Computed values

Compound, Space group, Case, Functional, Volume [Å³ per atom]
Ga₂Sb, "P6₃/mmc, #194", +2.4% uniaxial strain along [0001], optB86b-vdW, 22.5
YPt₃B₂, "P6/mmm, #191", -, DFT-PBEsol, 13.8